Computed values

With harmonic transition-state theory on r2SCAN+rVV10//rev-vdW-DF2, we obtain for the reaction Ru(chd)(CO)3* + O* → Ru(cyclo[CH2CHCHCHCHCH])(CO)3* + OH* on Ru(10-15) (chd: 1,3-cyclohexadiene) (remark: the same calculation in rev-vdW-DF2 missed its lab check on barriers; the barrier may be far too high, as the path may not begin at the reactant's lowest pose) a log10 of the forward rate constant in s⁻¹ (200 °C, per site at unit coverages) of -6.2, a log10 of the forward rate constant in s⁻¹ (300 °C, per site at unit coverages) of -3.0 and a log10 of the forward rate constant in s⁻¹ (400 °C, per site at unit coverages) of -0.7.